DFT results

## orthorhombic NbNi$_{3}$P$_{3}$ in Amm2
r2SCAN+rVV10 results
formation energy ΔE$_{cp}$ relative to the most competing phases: 41 meV atom⁻¹

## Ni2WAl in P-1
DFT (r2SCAN) results
formation energy ΔE$_{cp}$ relative to the most competing phases: 80 meV atom⁻¹
D(E$_{F}$): 0.55 per eV per atom

## Mn2GaPo in I4/mmm
DFT (r2SCAN) results
formation energy ΔE$_{cp}$ relative to the most competing phases: 70 meV atom⁻¹
D(E$_{F}$): 0.49 per eV per atom

## monoclinic Bi$_{3}$InTe$_{6}$ in C2/m
r2SCAN+rVV10 results
formation energy ΔE$_{cp}$ relative to the most competing phases: 30 meV atom⁻¹
cohesion energy: 2.81 eV/atom

## MnYSiO5 in C2/c
DFT (r2SCAN) results
formation energy ΔE$_{cp}$ relative to the most competing phases: 19 meV atom⁻¹

## Mg14AlCr3O6(CO3)14 in R3
DFT (r2SCAN) results
formation energy ΔE$_{cp}$ relative to the most competing phases: 42 meV atom⁻¹

## monoclinic CuMg$_{3}$SbF$_{5}$ in P2$_{1}$
r2SCAN+rVV10 results
formation energy ΔE$_{cp}$ relative to the most competing phases: 59 meV atom⁻¹
D(E$_{F}$): 0.07 per eV per atom

## CuHgO2 in P41212
r2SCAN+U results
formation energy ΔE$_{cp}$ relative to the most competing phases: 53 meV atom⁻¹

## rhombohedral Cu$_{3}$NiO$_{6}$ in R3
r2SCAN+U results
formation energy ΔE$_{cp}$ relative to the most competing phases: 68 meV atom⁻¹
D(E$_{F}$): 0.27 per eV per atom

## trigonal Ba$_{3}$Sn$_{4}$Ge$_{2}$ in P-3m1
DFT (r2SCAN) results
formation energy ΔE$_{cp}$ relative to the most competing phases: 21 meV atom⁻¹
cohesion energy: 3.64 eV/atom

## orthorhombic La$_{3}$Cu$_{2}$O$_{7}$ in Cmcm
r2SCAN+U results
formation energy ΔE$_{cp}$ relative to the most competing phases: 28 meV atom⁻¹

## triclinic NbVO$_{4}$F$_{2}$ in P1
r2SCAN+rVV10 results
formation energy ΔE$_{cp}$ relative to the most competing phases: 12 meV atom⁻¹